crystal & symmetry & system & theory & remark & result \\
\hline
C6N6O3 & P21 & +2.25% biaxial strain in the (001) plane, other dimensions held & r²SCANh & - & calculated direct gap E_g,dir 3.773 eV \\
C5H5NO3S & P21/c & at 6 GPa & vdW-DF-C09 & - & calculated direct gap E_g,dir 2.680 eV \\
La3Cu3Bi4 & I-43d, No. 220 & - & HSE06 hybrid DFT & - & calculated direct gap E_g,dir 0.664 eV \\
Bi4As4Se8TeS3 & Pm, No. 6 & - & r²SCAN0 & - & calculated direct gap E_g,dir 1.195 eV \\
Pb5Se2S2Te & Immm, No. 71 & - & DFT (PBEsol) & doubtful: the gap is so narrow that the bands may be crossed or inverted & calculated direct gap E_g,dir 0.084 eV \\
InAlCl6 & C2, No. 5 & +1.5% uniaxial strain along [100], other dimensions held & HSE06+D3 & - & calculated direct gap E_g,dir 5.362 eV; optical transition energy (median) 10.98 eV; total energy per atom referenced to zero strain 0.764 meV per atom; uniaxial stress σ (positive in tension) 0.783 GPa \\
SiBiSe3 & R-3, No. 148 & - & DFT-LDA & - & calculated direct gap E_g,dir 0.383 eV \\
C6H14N4O4S2 & P-1 & at 0.5 GPa & GW (G₀W₀@HSE06) & - & calculated direct gap E_g,dir 6.014 eV \\
Ba3ZrTi2O9 & Amm2, No. 38 & -0.5% biaxial strain in the (001) plane & HSE06 hybrid DFT & - & calculated direct gap E_g,dir 3.690 eV \\
LiBiO2 & P2_1/m, No. 11 & - & DFT-LDA & - & calculated direct gap E_g,dir 2.325 eV \\
SrPO3 & I4/mmm, No. 139 & - & DFT (PBEsol) & - & calculated direct gap E_g,dir 2.356 eV \\
C10H6S2 & P-1, No. 2 & - & M05-2X & - & calculated direct gap E_g,dir 5.783 eV \\